## Cd2HgSeTe2 in P3m1, Zn on the Cd site (next to 1 Se and 3 Te), 1/8 substitution
DFT (PBEsol) results
calculated gap between filled and empty levels: 0.000 eV

## CaF2-type NiSi2, Co on the Ni site, 25% Co doping
DFT (r2SCAN) results
remark: doubtful
density of states within about 0.4 eV of the Fermi level: 0.139 states/eV per atom

## NbP in I41md, neutral Nb interstitial, 36-atom cell
DFT (PBE) results
largest shift of a host atom: 2.108 Å

## zinc-blende MgTe, neutral Cu interstitial, in the magnesium-rich limit, using a cell of 32 atoms
PET-OMat-S (machine-learned potential) results
defect formation energy: 1.5 eV

## L12 Fe3Ni
DFT (PBEsol) results
bulk modulus: 179 GPa

## Fe2CoPt2MnNi2 in C2/m
MACE-MPA-0 (machine-learned potential) results
shear modulus (Hill average): 94.64 GPa
Young's modulus (Hill average): 244.0 GPa
highest zone-centre vibration of the computed cell: 279.3 cm⁻¹
energy of mixing from Fe2CoPt2Ni3 and Fe2CoPt2Mn3 in the C2/m structure: -27.13 meV/atom

## HfZr2TiSi4 in Pm, Nb on the Zr site (site 4 of 4), 12.5% Nb doping
DFT (PBE) results
density of states within about 0.4 eV of the Fermi level: 0.357 states/eV per atom

## In3GaAlP5 in R3m
DFT (PBEsol) results
energy of formation: -0.3 eV/atom